{"formula": "YAsS2", "sg": "Cm, #8", "xc": "r2SCAN", "transverse speed of sound in a polycrystal [km/s]": 2.096, "elastic Debye temperature [K]": 229.9}
{"formula": "MoWTi2Si2Ge6", "sg": "C2, #5", "xc": "PET-OMAD-S (machine-learned potential)", "transverse speed of sound in a polycrystal [km/s]": 3.507, "elastic Debye temperature [K]": 471.8}
{"formula": "Cd2HgZnS4", "sg": "Amm2, #38", "xc": "PBEsol", "transverse speed of sound in a polycrystal [km/s]": 1.896, "elastic Debye temperature [K]": 222.3}
{"formula": "HgZn2CdTe4", "sg": "Pm, #6", "xc": "PET-OMAD-S (machine-learned potential)", "transverse speed of sound in a polycrystal [km/s]": 1.623, "elastic Debye temperature [K]": 172.4}
{"formula": "AlBAsSb", "sg": "Pmm2, #25", "xc": "PBEsol", "transverse speed of sound in a polycrystal [km/s]": 3.173, "elastic Debye temperature [K]": 382.6}
{"formula": "Ba2Al3InSe4Te4", "sg": "Pm, #6", "xc": "PET-MAD-S 1.6 (machine-learned potential)", "transverse speed of sound in a polycrystal [km/s]": 1.700, "elastic Debye temperature [K]": 174.6}
{"formula": "Al2Si2S5O", "sg": "Cm, #8", "xc": "PBEsol", "transverse speed of sound in a polycrystal [km/s]": 4.180, "elastic Debye temperature [K]": 533.7}
{"formula": "Cd2HgZnSe4", "sg": "I-4, #82", "xc": "Stillinger-Weber (force field)", "transverse speed of sound in a polycrystal [km/s]": 2.087, "elastic Debye temperature [K]": 232.5}
{"formula": "MgZnCd2Te4", "sg": "Pm, #6", "xc": "PET-OMAD-S (machine-learned potential)", "transverse speed of sound in a polycrystal [km/s]": 1.656, "elastic Debye temperature [K]": 173.6}
{"formula": "CaCdAl8O14", "sg": "C2, #5", "xc": "PBEsol", "transverse speed of sound in a polycrystal [km/s]": 3.624, "elastic Debye temperature [K]": 525.1}
{"formula": "Cr2FeCoAl8", "sg": "I4/mmm, #139", "xc": "PBEsol", "remark": "not the ground state", "transverse speed of sound in a polycrystal [km/s]": 4.240, "elastic Debye temperature [K]": 593.7}
{"formula": "Al5NP4", "sg": "R3m, #160", "xc": "PBEsol", "transverse speed of sound in a polycrystal [km/s]": 4.125, "elastic Debye temperature [K]": 520.8}